Computed values

According to SevenNet-0 (machine-learned potential), hexagonal calcium palladium oxide CaPdO3 (space group P6_322) has a GH of 33.13 GPa, a modulus of elasticity (Hill average) of 88.71 GPa, a single-crystal elastic constant C11 of 127.2 GPa, a single-crystal elastic constant C12 of 74.45 GPa, a single-crystal elastic constant C13 of 67.73 GPa and a single-crystal elastic constant C33 of 151.2 GPa.
According to DFT-LDA, a neutral indium-on-antimony antisite (site 1 of 2) in tetragonal ordered In0.8Ga0.2As0.4Sb0.6 (space group I-4m2) (30-atom simulation cell, with respect to the elemental phases) (remark: doubtful: it includes the strain energy of another functional's geometry) has a defect formation energy of 1.3 eV.
According to BLYP, a neutral indium vacancy (site 1 of 4) in monoclinic ordered In0.5Ga0.375Al0.125P (space group Pm) (supercell size: 32 atoms) has a maximum spin magnetic moment on a single atom of 0.296 Bohr magnetons.
According to HSE06 hybrid DFT, the (11-20) surface of MgSc2O (space group R3m) (9.6 Å film) (remark: doubtful: it includes the strain energy of another functional's geometry) has a surface formation energy of 1.1 J m⁻².
At the r2SCAN meta-GGA level, a (10-10) film of Mg3RhCu2In3 (about 13 Å thick (on the ordered crystal's own axes), with Ga for the outermost In) (remark: doubtful) shows an electronic density of states near the Fermi level (within about 0.2 eV) of 0.354 states/eV per atom.
According to HSE06 hybrid DFT, a neutral selenium-on-lead antisite (site 4 of 6) in monoclinic Pb6Se4SnTe3 (space group Cm) (supercell size: 42 atoms) has a computed maximum bandgap in the neighbourhood of the Fermi energy of 0.343 eV, a computed occupied-unoccupied gap of 0.343 eV, a total magnetic moment per cell of 2 Bohr magnetons and a maximum spin magnetic moment on a single atom of 0.572 Bohr magnetons.
According to r²SCAN+rVV10, orthorhombic Cr-Co compound CrCo (space group Pmma) has an electronic density of states near the Fermi level (within about 0.2 eV) of 1.037 states/eV per atom and an average electron speed at the Fermi level of 3.141 10⁵ m/s.
At the PET-OMAD-S (machine-learned potential) level, monoclinic ordered Zn0.5Cd0.5GePAs (space group C2) shows a GH of 34.15 GPa, a modulus of elasticity (Hill average) of 87.86 GPa, a highest zone-center phonon frequency of the computed cell of 354.0 cm^-1, a CdGePAs–ZnGePAs mixing energy (C2 endmembers as reference) of 8.337 meV atom⁻¹, a polycrystalline Poisson's ratio ν (Hill average) of 0.286 and a polycrystalline longitudinal sound velocity of 4.778 km s⁻¹.
At the TM level, hafnium substituting for niobium in tetragonal KNbO3 (site fraction 1/6) (remark: doubtful: it includes the strain energy of another functional's geometry) shows an energy of substitution of 0.0 eV.
According to vdW-DF3-opt1, a neutral iridium vacancy (11-fold site) in rhombohedral Zr-Ir-In compound Zr2Ir3In2 (space group R-3m) (28-atom simulation cell, with respect to the elemental phases) (remark: doubtful: it includes the strain energy of another functional's geometry) has a defect formation energy of 2.1 eV.
At the r²SCAN+D3(BJ) level, a (10-10)-oriented trigonal strontium magnesium sulfide Sr2MgS3 surface (space group P-3m1) (film 7.0 angstroms in thickness) shows an ionization potential of 4.8 eV.
At the r²SCAN+SOC level, lithium substituting for gallium (12-fold site) in tetragonal Zr-Ir-Ga compound ZrIrGa5 (space group P4/mmm) (site fraction 1/20) shows an electronic density of states near the Fermi level (within about 0.4 eV) of 0.329 states/eV per atom.
At the r2SCAN meta-GGA level, a neutral oxygen vacancy (site 2 of 3) in rhombohedral gallium oxide Ga2O3 (space group R3m) (supercell size: 35 atoms) shows a mean radial shift ⟨Δr⟩ of the defect's first neighbours (negative if inward) of -0.200 Å and a max. displacement of host atoms of 0.201 Å.
At the DFT (PBEsol) level, gold substituting for platinum (9-fold site) in tetragonal lanthanum platinum boride LaPt3B (space group P4mm) (with 16.7% gold) shows an electronic density of states near the Fermi level (within about 0.4 eV) of 0.395 states/eV per atom.
At the N12 level, a (100)-oriented tetragonal GeScSe surface (space group P4/nmm) (film 5.5 angstroms in thickness) (remark: doubtful: it includes the strain energy of another functional's geometry) shows a surface formation energy of 1.1 J m⁻².
According to HSE06 hybrid DFT, a (10-10) film of Mg-La-Cu compound MgLaCu2 (ca. 8 Å thick, outermost copper exchanged for cobalt) (remark: doubtful) has an electron work function of 2.9 eV.
At the HSE06 hybrid DFT level, a (010)-oriented orthorhombic Sc-Ir-Co compound Sc3Ir2Co surface (space group Cmmm) (film 20.1 angstroms in thickness) shows an electron work function of 3.9 eV.
According to PET-OMat-S (machine-learned potential), monoclinic Ir-Cu-Al compound Ir3Cu4Al3 (space group P2/m) has a mean atomic volume of 14 Å³ per atom.
At the r2SCAN meta-GGA level, the (110) surface of ScV4Ru5 (space group P4/mmm) (8.5 Å film) shows a surface formation energy of 2.3 J m⁻².
At the DFT (PBEsol) level, hafnium substituting for niobium in monoclinic calcium lanthanum niobium oxide Ca2LaNbO6 (space group Pc) (site fraction 1/4) shows a total magnetic moment per cell of 0.999 Bohr magnetons and a maximum spin magnetic moment on a single atom of 0.106 Bohr magnetons.
According to DFT (PBEsol), a (110)-oriented orthorhombic magnesium zinc oxide Mg2ZnO3 surface (space group Cmc2_1) (film 9.8 angstroms in thickness) has a computed bandgap energy of 2.5 eV.
At the r2SCAN meta-GGA level, trigonal cadmium mercury telluride Cd2HgTe3 (space group P3m1) shows an a of 4.642 Å and a c-axis length of 22.72 Å.
At the HSE06 hybrid DFT level, a (100)-oriented beta-Cl3CrRb surface (space group C2/m) (film 12.0 angstroms in thickness) (remark: not the ground state) shows a surface formation energy of 0.1 J m⁻².
According to r²SCAN+D3(BJ), germanium substituting for gallium (site 5 of 7) in trigonal ordered Ga0.875Al0.125Te0.5Se0.5 (space group P3m1) (site fraction 1/21) (remark: doubtful) has a total magnetic moment per cell of 0.500 Bohr magnetons and a maximum spin magnetic moment on a single atom of 0.066 Bohr magnetons.